Calculated properties

Formula  Space group  Functional  Calculated band gap [eV]
orthorhombic In2Al2GaP3S3  Pmm2, #25  r2SCAN  1.67